Simulation summary

Formula	Case	Functional	Result
Ba/Nb co-substituted Pca2₁ HfO2 (Ba on 6.25% of cation sites, Nb on 12.5% of cation sites)	fully relaxed, single Hf26Nb4Ba2O64 SQS	r²SCAN+rVV10	average transverse effective charge Z*_T of Nb 6.15 e; average transverse effective charge Z*_T of Hf 5.27 e; average transverse effective charge Z*_T of Ba 2.88 e; average transverse effective charge Z*_T of O -2.62 e
Mg/Nb co-substituted Pca2₁ Hf0.5Zr0.5O2 (Mg on 6.25% of cation sites, Nb on 12.5% of cation sites)	fully relaxed, single Hf13Zr13Nb4Mg2O64 SQS	r²SCAN+rVV10	average transverse effective charge Z*_T of Nb 6.16 e; average transverse effective charge Z*_T of Hf 5.29 e; average transverse effective charge Z*_T of Zr 5.35 e; average transverse effective charge Z*_T of Mg 2.41 e; average transverse effective charge Z*_T of O -2.62 e